DFT results

- HfZrTaS6, 2D form, +2.4% biaxial strain in its plane: HSE06 hybrid DFT density of electronic states g(E) within roughly 0.2 eV on either side of the Fermi level 0.216 states/eV per atom
- tetragonal PtF2 (space group P4_2/mnm): PBEsol+SOC (remark: doubtful: a missing or small moment may come from starting with too little spin, or none) density of electronic states g(E) within roughly 0.2 eV on either side of the Fermi level 0.621 states/eV per atom